crystal, space group, method, remark, total magnetic moment per atom [μB per atom]
Ca3Fe2O7, Cmc21, r²SCAN, the magnetic order is undecided, 0.00
PuRhB4, Cmmm, r²SCAN, -, 0.00
Ni2Y3Si2, Immm, r²SCAN, -, 0.00
Cr5AgS8, Cm, r²SCAN, the magnetic order is undecided, 1.07
AgSmF4, P-6, r²SCAN, 4f moments left out, 0.00
Nb2CoCa3O9, P2_1/c, r2SCAN+U, -, 0.00
Zn2Mo3O8, P63mc, r2SCAN+U, -, 0.00
RbTe4, Pbcm, r2SCAN+rVV10, -, 0.00
In2Ti6O, C2/m, r²SCAN, -, 0.00
Co3Os, P-6m2, r²SCAN, -, 0.00
BaCu6As2, P4/mmm, r2SCAN+rVV10, -, 0.00
AlBa3S4Cl, Pnma, r²SCAN, -, 0.00
Cs3Au, Cmcm, optB86b-vdW, -, 0.00
KSbS2, C2/c, r²SCAN, -, 0.00
CoBaKH6, F-43m, r²SCAN, -, 0.00
CoLa8BaSi6O26, P3, r²SCAN, the magnetic order is undecided, 0.07
V12La11O36, P1, r2SCAN+U, -, 0.00
Cr3P, I-4, GGA-PBEsol, -, 0.00
Mn3Cu3S8, R-3m, r²SCAN, -, 0.58
CsCl-type ReTi, -, GGA-PBEsol, -, 0.00
AlNi6Si, P4/mmm, r²SCAN, -, 0.15
Hf4TcZn3, P4/mmm, r²SCAN, -, 0.00
rock-salt YBi, Fm-3m, r2SCAN+rVV10, -, 0.00
In2CaP2, P6_3/mmc, r2SCAN+rVV10, -, 0.00